With r²SCAN on r²SCAN+rVV10 geometries, we obtain for a surface Si atom (bonded to 2 O and C, and to Cl of the adsorbate; 1.9 Å below the adsorbate-free surface's top heavy atom) beside reacted BCl3 (split into CH3BCl2 (with CH3 from the slab, with no bond to the surface) and Cl (on Si)) on CH3-terminated amorphous SiO2 (4.1 Si-CH3 nm⁻²) (at a coverage of 0.69/nm²) (remark: one small patch, and a learned potential made the glass; other products may be lower) a ground-state q_Bader(Si) of 3.05 e and a Bader charge of Si with the core hole (hole charge included) of 2.76 e.